Computed values

free-standing (100) slab of polar orthorhombic (Pca21) Hf0.5Zr0.5O2 with 8 cation layers, [001] polar axis, Hf and Zr on alternating atomic planes, H2O adsorbed on both surfaces at 2 per 26 Å² each; HSE06 on r2SCAN+rVV10 geometries (remark: not checked against measurements; sensitive to the arrangement of H; the k-mesh can miss a band edge); ionization energy I at the face with positive polarization charge: 6.76 eV; ionization energy of the negative polar surface: 7.20 eV; Eea (positively polarised face): 1.18 eV; electron affinity χ of the negatively poled surface: 1.63 eV; calculated electronic band gap (counting any surface states): 5.57 eV
free-standing (101) slab of polar orthorhombic (Pca21) HfO2 with 8 cation layers, polar direction c, 36 Å² surface cell with 1 H⁺ attached to the negative face and 1 OH⁻ to the positive face; r2SCAN+rVV10 (remark: the same calculation in HSE06 missed its lab check; sensitive to the arrangement of H; the k-mesh can miss a band edge); bulk-referenced ionization potential of the positively polarized surface: 6.36 eV; IP (bulk VBM, P⁻ surface): 6.16 eV
free-standing ZrO2 slab (parent phase: tetragonal P42/nmc, orientation: (100), cation layers: 8), hkl in the 3.6 × 3.6 × 5.2 Å cell setting, 1 HCl/37 Å² adsorbed on each face; one-shot HSE06 on r2SCAN+rVV10 orbitals and geometries (remark: this method missed its lab check; sensitive to the arrangement of H; the k-mesh can miss a band edge); IE from the bulk valence band edge (two-face mean): 8.91 eV